Simulation summary

V3Se4 (space group P-1), uniaxial [001] strain of +1.5%, laterally clamped / DFT (r2SCAN) / magnetic moment per atom 0.57 μ_B/atom
Pd3RhNi (space group Cm) / DFT-PBEsol / magnetic moment per atom 0.47 μ_B/atom
HgMnSeTe (space group P3m1) / SOGGA / magnetic moment per atom 1.23 μ_B/atom
Fe6InSb (space group P4/mmm), (001) plane strained biaxially by +2.4% / hybrid DFT (HSE06) / magnetic moment per atom 2.21 μ_B/atom
Zr2VS4Te2 (space group Cm) / rev-vdW-DF2 / magnetic moment per atom 0.14 μ_B/atom
BaMn2Pb2 (space group I4/mmm) / HSEsol / magnetic moment per atom 0.00 μ_B/atom
InMnGaBr6 (space group P312) / hybrid DFT (HSE06) / magnetic moment per atom 0.56 μ_B/atom
Cs2MnFeC6N6 (space group Fm-3m) / DFT (r2SCAN) / magnetic moment per atom 0.31 μ_B/atom